First-principles data

scheelite-type LiScF4, temperature: 300; r2SCAN; phonon thermal conductivity κ_ph in the direction where it is highest, from the Boltzmann equation with r2SCAN at 300 K 5.25 W/mK; lattice contribution to the thermal conductivity at 300 K (directional average, single isotope per element, r2SCAN + BTE) 5.13 W/mK; four-phonon scattering fraction for heat-carrying modes at 300 K from the Boltzmann transport equation with r2SCAN 7.1 %; Λ_50 at 300 K (phonon BTE, r2SCAN) 11.0 nm; lattice thermal conductivity along the a axis at 300 K from the Boltzmann transport equation with r2SCAN 5.04 W/mK; κ_lat,b (300 K, BTE, r2SCAN) 5.04 W/mK
AcN (space group P63mc), temperature: 300; r2SCAN; phonon thermal conductivity κ_ph in the direction where it is highest, from the Boltzmann equation with r2SCAN at 300 K 31.64 W/mK; lattice contribution to the thermal conductivity at 300 K (directional average, single isotope per element, r2SCAN + BTE) 26.41 W/mK; four-phonon scattering fraction for heat-carrying modes at 300 K from the Boltzmann transport equation with r2SCAN 5.0 %; Λ_50 at 300 K (phonon BTE, r2SCAN) 62.0 nm; lattice thermal conductivity along the a axis at 300 K from the Boltzmann transport equation with r2SCAN 23.77 W/mK; κ_lat,b (300 K, BTE, r2SCAN) 23.77 W/mK
GaSb-I, temperature: 300; r2SCAN; phonon thermal conductivity κ_ph in the direction where it is highest, from the Boltzmann equation with r2SCAN at 300 K 37.71 W/mK; lattice contribution to the thermal conductivity at 300 K (directional average, single isotope per element, r2SCAN + BTE) 38.56 W/mK; four-phonon scattering fraction for heat-carrying modes at 300 K from the Boltzmann transport equation with r2SCAN 19.0 %; Λ_50 at 300 K (phonon BTE, r2SCAN) 655.3 nm; lattice thermal conductivity along the a axis at 300 K from the Boltzmann transport equation with r2SCAN 37.71 W/mK; κ_lat,b (300 K, BTE, r2SCAN) 37.71 W/mK; vs measured: thermal conductivity = 0.33 W/(cm K) (zincblende)
Ag2BeSiTe4 (space group No. 82), temperature: 300; r2SCAN; phonon thermal conductivity κ_ph in the direction where it is highest, from the Boltzmann equation with r2SCAN at 300 K 1.67 W/mK; lattice contribution to the thermal conductivity at 300 K (directional average, single isotope per element, r2SCAN + BTE) 1.61 W/mK; four-phonon scattering fraction for heat-carrying modes at 300 K from the Boltzmann transport equation with r2SCAN 19.1 %; Λ_50 at 300 K (phonon BTE, r2SCAN) 58.5 nm; lattice thermal conductivity along the a axis at 300 K from the Boltzmann transport equation with r2SCAN 1.67 W/mK; κ_lat,b (300 K, BTE, r2SCAN) 1.67 W/mK
NaCl-type RaSe, temperature: 300; r2SCAN; phonon thermal conductivity κ_ph in the direction where it is highest, from the Boltzmann equation with r2SCAN at 300 K 4.82 W/mK; lattice contribution to the thermal conductivity at 300 K (directional average, single isotope per element, r2SCAN + BTE) 4.84 W/mK; four-phonon scattering fraction for heat-carrying modes at 300 K from the Boltzmann transport equation with r2SCAN 13.1 %; Λ_50 at 300 K (phonon BTE, r2SCAN) 40.5 nm; lattice thermal conductivity along the a axis at 300 K from the Boltzmann transport equation with r2SCAN 4.82 W/mK; κ_lat,b (300 K, BTE, r2SCAN) 4.82 W/mK
rhombohedral Al4C3; r2SCAN; phonon thermal conductivity κ_ph in the direction where it is highest, from the Boltzmann equation with r2SCAN at 300 K 28.55 W/mK
MgBeMn2Al4Mo3O16 (space group No. 156), temperature: 300; r2SCAN (remark: without scattering by spins); phonon thermal conductivity κ_ph in the direction where it is highest, from the Boltzmann equation with r2SCAN at 300 K 13.11 W/mK; lattice contribution to the thermal conductivity at 300 K (directional average, single isotope per element, r2SCAN + BTE) 11.57 W/mK; lattice thermal conductivity along the a axis at 300 K from the Boltzmann transport equation with r2SCAN 13.11 W/mK; κ_lat,b (300 K, BTE, r2SCAN) 13.11 W/mK; κ_ph ∥ c (300 K, BTE, r2SCAN) 8.00 W/mK
ZnO2 (space group Pa-3), temperature: 300; r2SCAN; phonon thermal conductivity κ_ph in the direction where it is highest, from the Boltzmann equation with r2SCAN at 300 K 12.83 W/mK; lattice contribution to the thermal conductivity at 300 K (directional average, single isotope per element, r2SCAN + BTE) 13.12 W/mK; four-phonon scattering fraction for heat-carrying modes at 300 K from the Boltzmann transport equation with r2SCAN 5.9 %; Λ_50 at 300 K (phonon BTE, r2SCAN) 49.9 nm; lattice thermal conductivity along the a axis at 300 K from the Boltzmann transport equation with r2SCAN 12.83 W/mK; κ_lat,b (300 K, BTE, r2SCAN) 12.83 W/mK
Be2B2O5 (space group Cm), temperature: 300; r2SCAN; phonon thermal conductivity κ_ph in the direction where it is highest, from the Boltzmann equation with r2SCAN at 300 K 158.32 W/mK; lattice contribution to the thermal conductivity at 300 K (directional average, single isotope per element, r2SCAN + BTE) 105.26 W/mK; four-phonon scattering fraction for heat-carrying modes at 300 K from the Boltzmann transport equation with r2SCAN 2.0 %; Λ_50 at 300 K (phonon BTE, r2SCAN) 93.0 nm; lattice thermal conductivity along the a axis at 300 K from the Boltzmann transport equation with r2SCAN 76.43 W/mK; κ_lat,b (300 K, BTE, r2SCAN) 158.32 W/mK
tetragonal Cu2S, temperature: 300; r2SCAN; phonon thermal conductivity κ_ph in the direction where it is highest, from the Boltzmann equation with r2SCAN at 300 K 1.21 W/mK; lattice contribution to the thermal conductivity at 300 K (directional average, single isotope per element, r2SCAN + BTE) 1.11 W/mK; four-phonon scattering fraction for heat-carrying modes at 300 K from the Boltzmann transport equation with r2SCAN 16.9 %; Λ_50 at 300 K (phonon BTE, r2SCAN) 12.2 nm; lattice thermal conductivity along the a axis at 300 K from the Boltzmann transport equation with r2SCAN 1.21 W/mK; κ_lat,b (300 K, BTE, r2SCAN) 1.21 W/mK; vs measured: Cu2S (phase not stated): thermal conductivity = 0.00418 W/(cm K) (293.2 K)
ZrBr2 (zirconium bromide) (space group No. 194), temperature: 300; r2SCAN+rVV10; phonon thermal conductivity κ_ph in the direction where it is highest, from the Boltzmann equation with r2SCAN at 300 K 21.41 W/mK; lattice contribution to the thermal conductivity at 300 K (directional average, single isotope per element, r2SCAN + BTE) 15.14 W/mK; four-phonon scattering fraction for heat-carrying modes at 300 K from the Boltzmann transport equation with r2SCAN 4.5 %; Λ_50 at 300 K (phonon BTE, r2SCAN) 73.2 nm; lattice thermal conductivity along the a axis at 300 K from the Boltzmann transport equation with r2SCAN 21.41 W/mK; κ_lat,b (300 K, BTE, r2SCAN) 21.41 W/mK
BeGeN2 (space group P-4m2), temperature: 300; r2SCAN+rVV10; phonon thermal conductivity κ_ph in the direction where it is highest, from the Boltzmann equation with r2SCAN at 300 K 147.88 W/mK; lattice contribution to the thermal conductivity at 300 K (directional average, single isotope per element, r2SCAN + BTE) 171.00 W/mK; four-phonon scattering fraction for heat-carrying modes at 300 K from the Boltzmann transport equation with r2SCAN 2.0 %; Λ_50 at 300 K (phonon BTE, r2SCAN) 150.6 nm; lattice thermal conductivity along the a axis at 300 K from the Boltzmann transport equation with r2SCAN 147.88 W/mK; κ_lat,b (300 K, BTE, r2SCAN) 147.88 W/mK
Ra3La(BO3)3 (space group No. 148), temperature: 300; r2SCAN; phonon thermal conductivity κ_ph in the direction where it is highest, from the Boltzmann equation with r2SCAN at 300 K 1.02 W/mK; lattice contribution to the thermal conductivity at 300 K (directional average, single isotope per element, r2SCAN + BTE) 0.95 W/mK; four-phonon scattering fraction for heat-carrying modes at 300 K from the Boltzmann transport equation with r2SCAN 14.1 %; Λ_50 at 300 K (phonon BTE, r2SCAN) 14.5 nm; lattice thermal conductivity along the a axis at 300 K from the Boltzmann transport equation with r2SCAN 0.90 W/mK; κ_lat,b (300 K, BTE, r2SCAN) 0.90 W/mK
ZnAl2GeN4 (space group I-42m), temperature: 300; r2SCAN; phonon thermal conductivity κ_ph in the direction where it is highest, from the Boltzmann equation with r2SCAN at 300 K 83.01 W/mK; lattice contribution to the thermal conductivity at 300 K (directional average, single isotope per element, r2SCAN + BTE) 88.20 W/mK; four-phonon scattering fraction for heat-carrying modes at 300 K from the Boltzmann transport equation with r2SCAN 2.6 %; Λ_50 at 300 K (phonon BTE, r2SCAN) 335.8 nm; lattice thermal conductivity along the a axis at 300 K from the Boltzmann transport equation with r2SCAN 83.01 W/mK; κ_lat,b (300 K, BTE, r2SCAN) 83.01 W/mK
orthorhombic ZnSb (space group Pbca); r2SCAN; phonon thermal conductivity κ_ph in the direction where it is highest, from the Boltzmann equation with r2SCAN at 300 K 2.74 W/mK
ZrSnO4 (space group Cmmm), temperature: 300; r2SCAN; phonon thermal conductivity κ_ph in the direction where it is highest, from the Boltzmann equation with r2SCAN at 300 K 39.33 W/mK; lattice contribution to the thermal conductivity at 300 K (directional average, single isotope per element, r2SCAN + BTE) 30.30 W/mK; four-phonon scattering fraction for heat-carrying modes at 300 K from the Boltzmann transport equation with r2SCAN 3.8 %; Λ_50 at 300 K (phonon BTE, r2SCAN) 64.1 nm; lattice thermal conductivity along the a axis at 300 K from the Boltzmann transport equation with r2SCAN 25.35 W/mK; κ_lat,b (300 K, BTE, r2SCAN) 23.66 W/mK